Computed values

1. palladium rhodium sulfide (Pd$_2$RhS$_4$) (space group Imma): DFT (r2SCAN) free-carrier plasma energy without interband screening 2.51 eV, smallest principal value of unscreened ħω_p 2.36 eV, energy of the lowest-lying plasmon 20.37 eV, solar absorptance at zero transmittance 51 %, T$_{lum}$ (film thickness 10 nm) 28 %, spectral width of the hyperbolic regime 0.00 eV
2. cobalt tantalum telluride (CoTaTe$_5$) (space group Cmcm): r2SCAN+rVV10 D(E$_F$) 0.40 per eV per atom